DFT results

We ran DFT-r2SCAN on interstitial H in wurtzite AlN [P63mc] (charge -1, C3v symmetry, local vibrational mode: the highest of 2, 2-fold degenerate) and found that its fraction of the mode's kinetic energy localized on the defect's H atom is 0.97.

We ran r²SCAN ΔSCF on a Zn atom (with a share of the trapped electrons; neighbours O at 1.96, 2.02 and 2.05 Å; nearest metal Ga at 2.34 Å; 2.4 Å from the defect) at interstitial H (charge -1; as a hydroxyl; nearest metals Zn at 2.4 Å, Zn at 2.5 Å, Zn at 2.6 Å, In at 2.6 Å and Ga at 2.8 Å) in amorphous InGaZnO4 (remark: not checked against measurements; a learned potential made the glass; it may ionize in a larger cell; metals trap two of the electrons, and in HSE06 such forms are almost never as stable as charge +1; without the cell's charged background, about 0.2 eV higher per unit of positive charge) and found that its Zn 2p binding energy relative to the average for zinc in the defect-free film is -0.35 eV.